- O$_{4}$Pb$_{2}$Sn in I4/mmm, P = 3 GPa: DFT (r2SCAN) volume 14.9 Å³ per atom
- Ru$_{4}$SbTi$_{3}$ in R$\bar{3}$m: SevenNet-0 (machine-learned potential) shear modulus (Hill average) 46.21 GPa, Young's modulus (Hill average) 129.0 GPa, elastic constant C11 283.3 GPa, elastic constant C12 189.9 GPa, elastic constant C13 164.4 GPa, elastic constant C33 255.0 GPa
- ordered CdS$_{0.5}$Se$_{0.5}$ in R$\bar{3}$m, shear strain of +4.5% between the [1$\bar{1}$00] and [11$\bar{2}$0] directions: DFT (r2SCAN) energy relative to the unstrained cell 4.929 meV/atom, shear stress 1.603 GPa
- CrCs$_{4}$S$_{4}$ in I$\bar{4}$2m: DFT (PBEsol) density 3.725 g/cm³, mean distance to the nearest neighbour 2.744 Å, lattice constant a 6.863 Å, lattice constant c 13.47 Å, mean distance from the S site to its first shell of neighbours 2.186 Å
- AlNi$_{5}$Re in P4/mmm, cell parameters taken from MnNi$_{5}$Al: DFT (PBEsol) bulk modulus 218 GPa
- GeSb$_{4}$Se$_{7}$ in P$\bar{3}$m1, +1.5% uniaxial deformation along [1$\bar{1}$00]: rev-vdW-DF2 energy relative to the unstrained cell 1.244 meV/atom, uniaxial stress, positive in tension 1.034 GPa
- BIrO$_{3}$ in R$\bar{3}$c: LAK onset of strong absorption (10 per μm) 2.568 eV, reflectance at 589 nm 20.00 %, refractive index at 589 nm 2.618, extinction coefficient at 589 nm 0.001, refractive index at 193 nm 2.779, extinction coefficient at 193 nm 0.487
- LaZrAgN in Cmcm: DFT (PBEsol) volume 18.9 Å³ per atom